Within MACE-MPA-0 (machine-learned potential), Zr4MnRh3 (#123) is found to have an elastic tensor component C44 of 41.91 GPa, a polycrystalline Poisson's ratio ν (Hill average) of 0.364, a longitudinal sound velocity v_l (polycrystalline) of 4.743 km s⁻¹, a S-wave velocity of the polycrystalline material of 2.191 km s⁻¹ and a Debye temperature from elastic constants of 282.7 K.
Within HSE, Zr substituting for Ti in TiW7 (Im-3m) (1 in 4) is found to have an electronic density of states near the Fermi level (within about 0.4 eV) of 0.357 states/eV per atom.
Within N12, substitutional Zn on the Al site (Zn_Al) in beta-lithium aluminium hydride (with 25% zinc) is found to have a calculated largest energy gap near the Fermi level of 2.763 eV and a calculated energy gap between occupied and unoccupied states of 0.000 eV.
Within HSE, Ba2AuGa3Al4 (P-4m2) is found to have an electronic density of states near the Fermi level (within about 0.4 eV) of 0.281 states/eV per atom.
Te substituting for Br (next to 3 Mn) in a sheet of PbMn2Br6 (1 in 18) was studied in GGA-PBEsol, where its total spin magnetic moment of the cell equals 29 Bohr magnetons and its maximum atom-resolved spin moment equals 4.484 Bohr magnetons.
The neutral Ir vacancy (V_Ir) in IrIn3 (#63) (supercell of 24 atoms) was studied in r²SCAN, where its electronic density of states near the Fermi level (within about 0.4 eV) equals 0.342 states/eV per atom.
Sr3CoRh2Ir3Ge6 (#22) was studied in vdW-DF-C09 (remark: doubtful: it includes the strain energy of another functional's geometry), where its E_form equals -0.66 eV/atom.
FeAu4Zn3 (P4/mmm) was studied in r²SCAN, where its electronic density of states near the Fermi level (within about 0.4 eV) equals 0.388 states/eV per atom, its spin polarisation in the vicinity of the Fermi level equals -34.43 % and its maximum atom-resolved spin moment equals 3.246 Bohr magnetons.
Within r2SCAN-L, Lu3ScNb4Si4 (#107) (remark: doubtful: it includes the strain energy of another functional's geometry) is found to have an energy of mixing ΔE_mix (reference states: ScNbSi and LuNbSi, both in space group P4/nmm) of 2.876 meV per atom.
Substitutional In on the Al site (In_Al) (site 7 of 7) in Al7As5Sb2 (#160) (1-in-21 replacement) was studied in HSE, where its calculated energy gap between occupied and unoccupied states equals 1.168 eV.
Ti3Se3S2Te (#8) was studied in PET-OMat-S (machine-learned potential) (remark: doubtful: it includes the strain energy of another functional's geometry), where its E_form equals -1.10 eV/atom.
calcite-type indium orthoborate was studied in PBE0@PBE, where its calculated band gap E_g equals 5.39 eV. Experiment gives it a band gap of 5.3 eV (calcite type, powder).
The (110) facet of Ti5Ru4Rh (#123) (4.3 Å slab) was studied in optB88-vdW (remark: doubtful: it includes the strain energy of another functional's geometry), where its γ_surf equals 2.45 J m-2.
Within r2SCAN+SOC, the (111) facet of La6In2N (#225) (5.8 Å slab) is found to have an electronic density of states near the Fermi level (within about 0.2 eV) of 1.325 states/eV per atom.
Pt5SnSb (#123) was studied in HSE, where its electronic density of states near the Fermi level (within about 0.4 eV) equals 0.296 states/eV per atom.
Within PET-MAD-S 1.6 (machine-learned potential), substitutional Sn on the Sb site (Sn_Sb) (5-fold site) in Sr2MgIr4Sb3 (#115) (1-in-12 replacement) is found to have a substitution energy of 0.21 eV.
BaCa3W2O6F8 (P1) was studied in GGA-PBEsol (remark: doubtful: the cell and its end members may not have kept one structure), where its energy of mixing ΔE_mix (reference states: Ba2WO3F4 and Ca2WO3F4, both in space group Cc) equals -11.54 meV per atom.
Within r²SCAN, substitutional Al on the In site (Al_In) (site 1 of 5) in In5GaAs4Sb2 (#25) (1-in-10 replacement) is found to have a substitution energy of -0.32 eV.
Within r²SCAN, a neutral Se interstitial in CaLa3Se4 (Cmmm) (32-atom cell, from the pure elements) is found to have an E_f of 0.59 eV.
Within HSE06+D3(BJ), substitutional P on the Te site (P_Te) (site 5 of 5) in La2Te5 (#11) (1-in-20 replacement) is found to have a substitution energy of 1.20 eV.
The (11-20) facet of InAl4As4Sb (#160) (6.2 Å slab) was studied in GGA-PBEsol, where its γ_surf equals 0.71 J m-2.
The (110) facet of potassium hexabromoosmate(IV) (K2OsBr6) (#12) (17.6 Å slab) was studied in HSE, where its net spin moment equals 0.22 μB per atom.
Within HSE, ErTl (#221) is found to have a net spin moment of 1.62 μB per atom.
TaWSe4 (#187) was studied in r2SCAN+rVV10, where its a-axis lattice constant equals 3.382 Å and its length of lattice vector c equals 13.06 Å.